Formula  Case  Method  Remark  Result
hydroxyl-covered monoclinic HfO2(001) with a bridging OH density of 7.6 × 10¹⁴ cm⁻²  C atom (in C12H29N3Ta; bonded to 3 H and C; one of 7 alike) of the adsorbed product of the step O-H* + Ta(NtBu)(NEt2)3 → O-Ta(NtBu)(NEt2)2* + HNEt2, coverage 0.95 per nm²  HSE06 ΔSCF on r2SCAN+rVV10 geometries  not checked against measurements; the product may have lower forms  core-level C 1s binding-energy shift (relative to C bonded to 3 H and C in gaseous Ta(NtBu)(NEt2)3, C-C 1.53 Å) -0.14 eV
hydroxylated α-cristobalite SiO2(101) (single silanols, 4.9 OH/nm²)  C atom (in C9H22O4V; bonded to H, O and 2 C; one of 3 alike) of the adsorbed product of the step O-H* + VO(OiPr)3 → O-V(OH)(OiPr)3*, coverage 0.61 per nm²  r2SCAN ΔSCF on r2SCAN+rVV10 geometries  not checked against measurements; the product may have lower forms  core-level C 1s binding-energy shift (relative to C bonded to H, O and 2 C in gaseous VO(OiPr)3) 0.02 eV; initial-state part of the C 1s shift (relative to C bonded to H, O and 2 C in gaseous VO(OiPr)3) 0.70 eV; final-state (screening) part of the C 1s shift (relative to C bonded to H, O and 2 C in gaseous VO(OiPr)3) -0.68 eV